Calculations on a Si atom (bonded to 1 O at 1.66 Å and 3 Si at 2.32 to 2.35 Å; 4.3 Å from the defect's centre; 1.1 Å into the Si from the interface) at interstitial H (charge -1; 2.6 Å into the Si from the interface) in a stack of SiO<sub>2</sub>/Si(110) with HSE06 ΔSCF (remark: atoms' shifts narrowly missed their lab check; one small model of the interface; the frozen core made Si's shifts 12% too large in test molecules) yield a ΔE<sub>B</sub>(Si 2p) referenced to the mean E<sub>B</sub> inside the Si without the defect of 0.20 eV.

With r2SCAN+rVV10, we obtain for AsH<sub>3</sub> on hydroxylated β-Ga<sub>2</sub>O<sub>3</sub>(010) with 5.8 nm⁻² terminal and 5.8 nm⁻² bridging OH (coverage 0.73 per nm², intact) a length of the shortest adsorbate-to-surface As-Ga bond of 3.09 Å and a maximum change in As–H bond length upon adsorption of -0.007 Å.

Calculations on O adsorbed on clean Ir(111), coverage 3.9 nm⁻² (0.76 nm² cell) with r2SCAN+rVV10 yield a Bader charge averaged over added oxygen atoms that occupy fcc hollow sites and bind 3 Ir each of -0.80 e and an average distance between an added O atom in an fcc hollow and its 3 bonded Ir neighbors of 2.047 Å.

With LC-ωPBE-D3(BJ)/SMD//B3LYP-D4 with no outer waters, we obtain for the aqueous half-reaction [VOF2(H2O)3] + H⁺ + e⁻ ⇌ [VF2(OH)(H2O)3] (remark: the same calculation in ωB97M-V/SMD missed its lab check; the method's mean absolute error on like measurements is 0.44 V) a standard redox potential (vs. SHE) of 0.51 V.